DFT results

ZnCd2Se3 (#156), -2% strain applied along the [0001] axis; GGA-PBEsol (remark: without LO-TO splitting); highest optical phonon frequency at Γ 232 cm⁻¹